Calculated properties

| compound | space group | theory | result |
|---|---|---|---|
| monoclinic Sc₃PSe₂ | #12 | DFT-r2SCAN | per-atom electron population of the occupied Sc(3d) states 1.9; DOS-weighted average of E − E_F over occupied Sc 3d states -3.27 eV; per-atom electron population of the occupied P(3p) states 4.1; DOS-weighted average of E − E_F over occupied P 3p states -3.72 eV; per-atom electron population of the occupied Se(4p) states 4.8; DOS-weighted average of E − E_F over occupied Se 4p states -4.83 eV |
| Ba2CaAmO6 | P21/c | DFT-r2SCAN | per-atom electron population of the occupied Ba(5p) states 5.9; VBM-referenced center of mass of the occupied Ba 5p partial DOS -11.23 eV; per-atom electron population of the occupied Am(6d) states 1.7; VBM-referenced center of mass of the occupied Am 6d partial DOS -3.27 eV; per-atom electron population of the occupied Am(5f) states 5.8; VBM-referenced center of mass of the occupied Am 5f partial DOS -1.80 eV |
| orthorhombic K₃TaSe₄ | #62 | r2SCAN+rVV10 | per-atom electron population of the occupied K(3p) states 6.0; VBM-referenced center of mass of the occupied K 3p partial DOS -13.28 eV; per-atom electron population of the occupied Ta(5d) states 3.7; per-atom electron population of the occupied Se(4p) states 4.8; VBM-referenced center of mass of the occupied Se 4p partial DOS -1.56 eV |
| trigonal CsAgGeF₆ | #149 | DFT-r2SCAN | per-atom electron population of the occupied Cs(5p) states 6.0; VBM-referenced center of mass of the occupied Cs 5p partial DOS -6.14 eV; per-atom electron population of the occupied Ag(4d) states 10; VBM-referenced center of mass of the occupied Ag 4d partial DOS -0.51 eV; per-atom electron population of the occupied Ge(4s) states 0.5; VBM-referenced center of mass of the occupied Ge 4s partial DOS -8.56 eV |